RbAl(SO4)2 [P-3, no. 147] by hybrid DFT (HSE06) -> calculated smallest valence-to-conduction band separation at the same k-point 8.30 eV
Rb2NiBr6 [P21/m, no. 11] by r2SCAN+rVV10 -> atomic volume 34.0 Å³/atom